Computed values

WC gives a (001)-oriented film of Sr5Sn2 (about 8 Å thick, with Pb for the outermost Sn) an electron affinity (EA) of 2.95 eV.
DFT (r2SCAN) gives As_Zn^0 in tetragonal La2CdZnAs2O2 in No. 115 (32-atom cell) (remark: doubtful: the result may have an error that comes from the set-up or the analysis) an average outward breathing displacement of the defect's nearest neighbours of 0.094 Å.
DFT (r2SCAN) gives a neutral Se interstitial in Sc2Se3 in P-31c (40-atom cell) a maximum displacement of a host atom from its unrelaxed position of 1.704 Å.
r²SCAN+rVV10 predicts that Pd_Ir (13-fold site) in orthorhombic Ti5MnIr6 in No. 71 (1 in 12) has a mean density of states in a window of roughly ±0.4 eV centred on E_F of 0.640 states/eV per atom, a spin polarization around the Fermi energy of -14.62 %, a cell spin magnetic moment of 5.801 μB and a highest spin magnetic moment among all atomic sites of 3.836 μB.
hybrid DFT (HSE06) predicts that WMo2VTe8 in P3m1 has a computed max. energy gap near E_F of 0.466 eV, a computed gap between the highest occupied and lowest unoccupied levels of 0.466 eV and a highest spin magnetic moment among all atomic sites of 1.487 μB.
hybrid DFT (HSE06) gives the (10-10) face of trigonal Sr2PtIn6 in No. 164 (11.2 Å film) a WF of 3.07 eV.
hybrid DFT (HSE06) predicts that the (110) face of cubic TlCl in No. 225 (11.2 Å film) has a valence band maximum below the vacuum level of 5.85 eV.
HISS+SOC predicts that the (100) face of orthorhombic ordered Hg0.4Zn0.6S in No. 44 (7.8 Å film) (remark: doubtful: it includes the strain energy of another functional's geometry) has a surface formation energy of 0.36 J/m².